r2SCAN + SOC predicts that monoclinic SnF₂ (stannous fluoride) (C2/m) has a valence-band spin splitting of 0.00 meV, a valence-band spin-splitting constant of 0.00 eV Å, a spin-splitting energy ΔE (CB) of 0.00 meV and a conduction-band spin-splitting constant α of 0.00 eV Å.